Calculated properties

r²SCAN run on indium(I) selenide in Cmcm, orthorhombic, (001) surface plane, 6.0 Å thin film finished: ⟨dNN⟩ = 2.826 angstrom, separation of the film's two opposite outermost atomic planes = 3.076 angstrom, shortest interatomic distance d_min = 2.782 angstrom
r²SCAN run on ScSnTe in P4/nmm, tetragonal, (100) surface plane, 10.1 Å thin film finished: ⟨dNN⟩ = 2.906 angstrom, separation of the film's two opposite outermost atomic planes = 8.490 angstrom, shortest interatomic distance d_min = 2.819 angstrom
r²SCAN run on IrIn3 in Pnma, orthorhombic, (100) surface plane, 7.5 Å thin film finished: ⟨dNN⟩ = 2.647 angstrom, separation of the film's two opposite outermost atomic planes = 6.920 angstrom, shortest interatomic distance d_min = 2.608 angstrom
r²SCAN run on CoPt3 in I4/mmm, tetragonal, (100) surface plane, 5.7 Å thin film finished: ⟨dNN⟩ = 2.659 angstrom, separation of the film's two opposite outermost atomic planes = 3.786 angstrom, shortest interatomic distance d_min = 2.640 angstrom
r²SCAN run on LaY2Sc2 in P4/mbm, (100) surface, 9.1 Å film finished: ⟨dNN⟩ = 3.255 angstrom, separation of the film's two opposite outermost atomic planes = 7.821 angstrom, shortest interatomic distance d_min = 3.063 angstrom
HSE run on ordered Mg0.25Cd0.25Zn0.5Te in R3m, rhombohedral, (11-20) surface plane, 4.4 Å thin film finished: ⟨dNN⟩ = 2.625 angstrom, separation of the film's two opposite outermost atomic planes = 2.916 angstrom, shortest interatomic distance d_min = 2.578 angstrom
r²SCAN run on BaAuIn3 in I4mm, tetragonal, (100) surface plane, 7.1 Å thin film finished: ⟨dNN⟩ = 2.945 angstrom, separation of the film's two opposite outermost atomic planes = 5.136 angstrom, shortest interatomic distance d_min = 2.742 angstrom
r²SCAN run on TiCoAl in P-62m, hexagonal, (10-10) surface plane, 19.9 Å thin film finished: ⟨dNN⟩ = 2.450 angstrom, separation of the film's two opposite outermost atomic planes = 18.25 angstrom, shortest interatomic distance d_min = 2.373 angstrom
HSE run on ordered Sr0.5Ca0.5Te2 in P4/nbm, tetragonal, (100) surface plane, 3.4 Å thin film finished: ⟨dNN⟩ = 2.953 angstrom, separation of the film's two opposite outermost atomic planes = 1.753 angstrom, shortest interatomic distance d_min = 2.793 angstrom
r²SCAN run on ZrPtIn in F-43m, cubic, (110) surface plane, 9.0 Å thin film finished: ⟨dNN⟩ = 2.686 angstrom, separation of the film's two opposite outermost atomic planes = 6.891 angstrom, shortest interatomic distance d_min = 2.642 angstrom
GGA-PBEsol run on GdP5 in P21/m, (001) surface, 5.2 Å film finished: ⟨dNN⟩ = 2.264 angstrom
GGA-PBEsol run on UCoAl in P-62m, hexagonal, (10-10) surface plane, 16.7 Å thin film finished: ⟨dNN⟩ = 2.530 angstrom, separation of the film's two opposite outermost atomic planes = 15.47 angstrom, shortest interatomic distance d_min = 2.406 angstrom
r²SCAN run on MgZn2-type ScTc2, (10-10) surface plane, 4.5 Å thin film finished: ⟨dNN⟩ = 2.550 angstrom, separation of the film's two opposite outermost atomic planes = 2.941 angstrom, shortest interatomic distance d_min = 2.217 angstrom
r²SCAN run on RuNi4Al5 in P4/mmm, tetragonal, (110) surface plane, 8.3 Å thin film finished: ⟨dNN⟩ = 2.441 angstrom, separation of the film's two opposite outermost atomic planes = 6.379 angstrom, shortest interatomic distance d_min = 2.366 angstrom
GGA-PBEsol run on Mn2Ag2AlS6 in C2/m, (010) surface, 5.1 Å film finished: ⟨dNN⟩ = 2.268 angstrom, separation of the film's two opposite outermost atomic planes = 3.580 angstrom, shortest interatomic distance d_min = 2.227 angstrom
r²SCAN run on MgZrCo in Cmcm, orthorhombic, (001) surface plane, 11.9 Å thin film finished: ⟨dNN⟩ = 2.573 angstrom, separation of the film's two opposite outermost atomic planes = 10.16 angstrom, shortest interatomic distance d_min = 2.475 angstrom
HSE run on AgPbAsS3 in P21/c, monoclinic, (001) surface plane, 7.2 Å thin film finished: ⟨dNN⟩ = 2.400 angstrom, separation of the film's two opposite outermost atomic planes = 5.696 angstrom, shortest interatomic distance d_min = 2.219 angstrom
GGA-PBEsol run on UCuGe in P-6m2, hexagonal, (11-20) surface plane, 8.2 Å thin film finished: ⟨dNN⟩ = 2.552 angstrom, separation of the film's two opposite outermost atomic planes = 6.387 angstrom, shortest interatomic distance d_min = 2.323 angstrom
r²SCAN run on Cd3Hg2S2Te3 in Cm, (010) surface, 6.6 Å film finished: ⟨dNN⟩ = 2.631 angstrom, separation of the film's two opposite outermost atomic planes = 5.136 angstrom, shortest interatomic distance d_min = 2.493 angstrom
r²SCAN run on CaRhSb2 in R3m, rhombohedral, (11-20) surface plane, 6.4 Å thin film finished: ⟨dNN⟩ = 2.749 angstrom, separation of the film's two opposite outermost atomic planes = 4.914 angstrom, shortest interatomic distance d_min = 2.582 angstrom
r²SCAN run on CaPtZnAl2 in I4mm, tetragonal, (100) surface plane, 6.2 Å thin film finished: ⟨dNN⟩ = 2.596 angstrom, separation of the film's two opposite outermost atomic planes = 4.115 angstrom, shortest interatomic distance d_min = 2.411 angstrom
r²SCAN run on ordered CdS0.6Se0.4 in Immm, orthorhombic, (100) surface plane, 7.7 Å thin film finished: ⟨dNN⟩ = 2.571 angstrom, separation of the film's two opposite outermost atomic planes = 6.307 angstrom, shortest interatomic distance d_min = 2.536 angstrom
r²SCAN run on Nb2NiAl3 in P63/mmc, hexagonal, (10-10) surface plane, 13.3 Å thin film finished: ⟨dNN⟩ = 2.573 angstrom, separation of the film's two opposite outermost atomic planes = 12.04 angstrom, shortest interatomic distance d_min = 2.436 angstrom
r²SCAN run on V8Co in I4/mmm, tetragonal, (110) surface plane, 18.5 Å thin film finished: ⟨dNN⟩ = 2.502 angstrom, separation of the film's two opposite outermost atomic planes = 16.39 angstrom, shortest interatomic distance d_min = 2.442 angstrom
r²SCAN run on ordered Cs1.5Rb0.5NaAs in P3m1, trigonal, (11-20) surface plane, 10.8 Å thin film finished: ⟨dNN⟩ = 3.227 angstrom, separation of the film's two opposite outermost atomic planes = 9.519 angstrom, shortest interatomic distance d_min = 2.826 angstrom
r²SCAN run on Mo5Ir4Rh in P4/mmm, tetragonal, (110) surface plane, 7.7 Å thin film finished: ⟨dNN⟩ = 2.626 angstrom, separation of the film's two opposite outermost atomic planes = 5.657 angstrom, shortest interatomic distance d_min = 2.599 angstrom
GGA-PBEsol run on Fe5Ni in C2/m, monoclinic, (010) surface plane, 7.3 Å thin film (remark: not the ground state) finished: ⟨dNN⟩ = 2.414 angstrom, separation of the film's two opposite outermost atomic planes = 6.350 angstrom, shortest interatomic distance d_min = 2.399 angstrom
r²SCAN run on Pd13Si2 in P-1, (010) surface, 12.0 Å film finished: ⟨dNN⟩ = 2.441 angstrom, separation of the film's two opposite outermost atomic planes = 10.67 angstrom, shortest interatomic distance d_min = 2.262 angstrom
r²SCAN run on ordered Ta0.5Nb0.5C in I41/amd, tetragonal, (101) surface plane, 11.9 Å thin film finished: ⟨dNN⟩ = 2.129 angstrom, separation of the film's two opposite outermost atomic planes = 11.04 angstrom, shortest interatomic distance d_min = 2.014 angstrom
HSE run on Pb3Sn2S2Se3 in R3m, rhombohedral, (11-20) surface plane, 6.3 Å thin film finished: ⟨dNN⟩ = 2.655 angstrom, separation of the film's two opposite outermost atomic planes = 4.140 angstrom, shortest interatomic distance d_min = 2.394 angstrom
HSE run on VAlF5 in Immm, orthorhombic, (001) surface plane, 11.3 Å thin film finished: ⟨dNN⟩ = 1.819 angstrom, separation of the film's two opposite outermost atomic planes = 11.03 angstrom, shortest interatomic distance d_min = 1.676 angstrom
HSE run on ordered Ga0.2Al0.8As0.4Sb0.6 in Cm, monoclinic, (010) surface plane, 8.4 Å thin film finished: ⟨dNN⟩ = 2.525 angstrom, separation of the film's two opposite outermost atomic planes = 7.144 angstrom, shortest interatomic distance d_min = 2.429 angstrom